Calculated properties

r²SCAN predicts that diffusion of C along the (10-11)[1-210] symmetric tilt GB in hcp Ru (remark: this method missed its lab check) has a solute segregation energy from the preferred site in bulk ruthenium (negative for binding) of -0.45 eV.